First-principles data

At the DFT (PBEsol) level, In₂Al₃P₅ [I-4m2, No. 119] shows a B_0 of 78 GPa.
According to r2SCAN meta-GGA, InGa₂Ge [P4/mmm, No. 123] has a formation energy per atom of 0.24 eV per atom.
At the r2SCAN meta-GGA level, CsRbHgF₆ [P3m1, No. 156] shows a mean atomic volume of 18.3 Å^3/atom.
According to r²SCAN+D3(BJ), CuBS₂ [I-42d, No. 122] (+3% (110) biaxial strain) has a lowest zone-center optical phonon frequency (negative if imaginary) of 95.97 1/cm, a direction-averaged optical dielectric constant of 7.798 and a directionally averaged long-wavelength refractive index of 2.792.
At the r²SCAN+D3(BJ) level, InGaAlVAs₄ [Pm, No. 6] (uniaxial [100] strain of +1.6%) shows a net magnetization of 0.25 μB per atom.
According to HSE06 hybrid DFT, MgCu₂SiSeTe₃ [Cm, No. 8] (+2.25% (001) biaxial strain) has a lowest zone-center optical phonon frequency (negative if imaginary) of 52.91 1/cm.
According to MN15-L, Ba2ZrMnO6 [Fm-3m] (remark: not the ground state) has a highest spin moment of any atom of 3.390 μ_B.
At the PET-OMat-S (machine-learned potential) level, BeHg₂Se₂Te [Imm2, No. 44] (remark: without LO-TO splitting) shows a highest-frequency Γ mode without LO–TO splitting of 474 1/cm.
According to r²SCAN+SOC, Hg₃CdSe₂Te₂ [R3m, No. 160] has a mean atomic volume of 32.1 Å^3/atom.
At the DFT (PBEsol) level, VMoIr₆ [Fm-3m, No. 225] shows a density of states within about 0.4 eV of the Fermi energy of 0.759 states/eV per atom, a G_Hill of 237.8 GPa, an aggregate Young's modulus Y (VRH) of 585.8 GPa, a maximum zone-centre vibrational frequency of the computational cell of 221.4 1/cm, a formation energy referenced to the Pm-3m phases of VIr₃ and MoIr₃ of -1.869 meV per atom and a Poisson's ratio (Hill) of 0.232.
According to PBEsol+DMFT, Zr₂NiP [Amm2, No. 38] has a max. long-lived d moment (PM state) of 0.052 μ_B, a largest instantaneous d-electron local moment of 1.036 μ_B and a quasiparticle mass enhancement factor m*/m_b of 1.073.
At the r²SCAN+rVV10 level, Al₃GaSi₂O₁₀ [Pnn2, No. 34] shows a mean atomic volume of 10.8 Å^3/atom.
At the MACE-MPA-0 (machine-learned potential) level, cadmium orthosilicate (Cd₂SiO₄) [I-42d, No. 122] (remark: without LO-TO splitting) shows a highest-frequency Γ mode without LO–TO splitting of 820 1/cm.
At the r2SCAN meta-GGA level, NbPd₆Sb [P4/mmm, No. 123] shows a ρ of 11.21 g/cm^3, an average distance from each atom to its closest neighbor of 2.769 Å, a unit cell dimension a of 5.673 Å, a cell length c of 3.926 Å and a ⟨d⟩ from the Nb site to its 12 NNs of 2.783 Å.
According to r²SCAN+D3(BJ), K₃RbPd₂O₄ [Cm, No. 8] has a direction-averaged optical dielectric constant of 4.082 and a directionally averaged long-wavelength refractive index of 2.020.
According to MACE-MPA-0+D3(BJ) (machine-learned potential), MgCdZn₃O₅ [R3m, No. 160] has a G_Hill of 33.15 GPa, an aggregate Young's modulus Y (VRH) of 91.13 GPa, a second-order elastic constant C11 of 178.0 GPa, a second-order elastic constant C12 of 91.37 GPa, a second-order elastic constant C13 of 85.70 GPa and a second-order elastic constant C33 of 209.3 GPa.
At the DFT (PBEsol) level, HfZr₂PbO₈ [I-42m, No. 121] (under 7.5 GPa) shows a mean atomic volume of 11.1 Å^3/atom.
At the CHGNet 0.3.0 (machine-learned potential) level, D019 WCo₃ (-3% (10-10) biaxial strain) (remark: without LO-TO splitting) shows a highest-frequency Γ mode without LO–TO splitting of 245 1/cm.
At the DFT (PBEsol) level, Ba₃Sr₃P₃ICl₂ [Cm, No. 8] shows a mean atomic volume of 33.1 Å^3/atom.
According to HSE06 hybrid DFT, ZrTiAl₆ [P4/mmm, No. 123] (remark: doubtful: it includes the strain energy of another functional's geometry) has a formation energy per atom of -0.47 eV per atom.
According to HSE06 hybrid DFT, ScTi₅ [P-62m, No. 189] has a second-order elastic constant C33 of 179.6 GPa, a second-order elastic constant C44 of 68.53 GPa, a Poisson's ratio (Hill) of 0.258, a longitudinal wave velocity of the polycrystalline aggregate of 6.715 km s⁻¹, a S-wave velocity of the polycrystalline material of 3.837 km s⁻¹ and an elastic Debye temperature θ_D of 482.6 K.
At the HSE06 hybrid DFT level, ZnCd4S4Te [I-4] shows a second-order elastic constant C13 of 48.73 GPa, a second-order elastic constant C33 of 72.64 GPa, a second-order elastic constant C44 of 28.25 GPa, a Poisson's ratio (Hill) of 0.342, a longitudinal wave velocity of the polycrystalline aggregate of 4.105 km s⁻¹ and a S-wave velocity of the polycrystalline material of 2.011 km s⁻¹.
At the r2SCAN meta-GGA level, Mn5S4Se [Cm] (remark: not the ground state) shows a highest spin moment of any atom of 4.487 μ_B.
According to DFT (PBEsol), MnCo₇ [P4/mmm, No. 123] has a formation energy per atom of 0.06 eV per atom.